First-principles data

rVV10 predicts that NOCl (P21/c) has a lowest ω_opt(Γ) (< 0 if imaginary) of 35.12 cm-1.
MACE-MPA-0 (machine-learned potential) predicts that Ba2MgAu (P3m1) has a lowest ω_opt(Γ) (< 0 if imaginary) of 36.84 cm-1.
r²SCAN gives Zr2Pt2AlSb (I-42d) a lowest ω_opt(Γ) (< 0 if imaginary) of 98.09 cm-1.
SevenNet-0 (machine-learned potential) predicts that Ba2RuInO6 (Fm-3m) (+1.5% biaxial strain in the (111) plane, other dimensions held) (remark: not the ground state) has a lowest ω_opt(Γ) (< 0 if imaginary) of -55.67 cm-1.
GGA-PBEsol predicts that Li2MgTiSe4 (P2/m) has a lowest ω_opt(Γ) (< 0 if imaginary) of -118.0 cm-1.
GGA-PBEsol predicts that MoP2 (C2/m) (fixed NbP2 cell) has a lowest ω_opt(Γ) (< 0 if imaginary) of 166.0 cm-1.
SevenNet-0 (machine-learned potential) predicts that ScGaSe2O6F2 (Pm) has a lowest ω_opt(Γ) (< 0 if imaginary) of 31.97 cm-1.
PET-OMAD-S (machine-learned potential) predicts that cubic HgF2 has a lowest ω_opt(Γ) (< 0 if imaginary) of 181.6 cm-1.